Calculated properties

Task: estimate the HSE06 result for CaAuO2 (C2/m, No. 12) (keeping the SrAuO2 lattice).
Answer: computed bandgap 2.61 eV

Q: What does HSE06 give for CsRbLi2Br2Cl2 (Amm2, No. 38)?
A: The computed bandgap is 5.60 eV.

Q: What does DD-r2SCANH give for CaMgTl2BrCl5 (P1)?
A: The computed bandgap is 5.80 eV.

Task: estimate the LDA (VWN) result for As4Te4SeS (P2/m, No. 10).
Answer: computed bandgap 0.42 eV

Q: What does LDA give for Ga3GeCN3 (Pm) (at 4.5 GPa)?
A: The computed bandgap is 2.20 eV.

Task: estimate the HISS result for W10CuAg (Immm, No. 71).
Answer: computed bandgap 0.00 eV

Task: estimate the HSE06 result for Cd5ZnTe4Se2 (Cm, No. 8).
Answer: computed bandgap 1.36 eV

Q: What does LDA give for Sr2PtSe (P4/mmm, No. 123)?
A: The computed bandgap is 0.92 eV.

Task: estimate the MS2 result for LaAgZnSb2 (P3m1, No. 156).
Answer: computed bandgap 0.00 eV

Q: What does GW (G₀W₀@PBEsol) give for W2P3 (P-6m2)?
A: The computed bandgap is 0.00 eV.

Q: What does HSE06 give for CdGaSbSe (R3m, No. 160)?
A: The computed bandgap is 0.89 eV.

Q: What does HSE06 give for SnPbSi2O8 (Cmm2, No. 35)?
A: The computed bandgap is 2.79 eV.

Q: What does r2SCAN+rVV10 give for PbGeS2 (Amm2, No. 38)?
A: The computed bandgap is 0.87 eV.

Task: estimate the LDA result for Ba2TaO4 (I4/mmm, No. 139) (2 GPa).
Answer: computed bandgap 0.00 eV

Task: estimate the r2SCAN result for Cu2CdSnSeTe3 (Cm, No. 8) ([010] axis strained by +3%, remaining dimensions unchanged) (remark: doubtful: the gap is so narrow that the bands may be crossed or inverted).
Answer: computed bandgap 0.05 eV

Q: What does AM05 give for In4GaAs3Sb2 (R3m, No. 160)?
A: The computed bandgap is 0.00 eV.